When BaBeSi2O6 (space group P21) is calculated with HSE06, the calculated minimum direct energy gap is 7.29 eV. We ran PBE0 on α-lithium gallate and found that its calculated minimum direct energy gap is 6.88 eV, its mass density is 5.13 g/cm3 and its ΔE vs. competing phases is 61 meV/atom. Experiment gives LiGaO2 (orthorhombic, Pna21) a band gap of 5.6 eV. Experiment gives LiGaO2 (phase not stated) a density of 4187 kg/m³ (single crystal, orthorhombic 2mm). We ran HSE06 on TlBi2O4I (space group P4/mmm) and found that its calculated minimum direct energy gap is 2.72 eV. We ran HSE06 on CsNaRe2O8 (space group P-3m1) and found that its calculated minimum direct energy gap is 6.05 eV.